DFT results

LAK on r2SCAN geometries gives ZnO (P63mc) with Mo on 1.39% of the Zn sites (5.9×10²⁰ cm⁻³) (periodic array of neutral dopants, at the undoped r2SCAN lattice, site symmetry 3m, no spin-orbit coupling) (remark: not checked against measurements) a mean energy of the majority-spin Mo d level in the conduction band relative to the VBM of 3.34 eV, an E_min(Mo d, majority spin, CB) − E_VBM of 3.07 eV, a top of the majority-spin Mo d level in the conduction band above the valence band edge of 4.26 eV, a filling of the majority-spin molybdenum d level in the conduction band of 0.0 % and a PDOS weight on Mo of the majority-spin Mo-d conduction-band level of 50 %.